Simulation summary

Within PET-OMAD-S (machine-learned potential), TaNb$_2$C$_3$ in P$\bar{6}$2c (remark: doubtful: the cell and its end members may not have kept one structure) is found to have an excess enthalpy over a mechanical mixture of P$\bar{6}$2m TaC and P$\bar{6}$2m NbC of -11.46 meV/atom.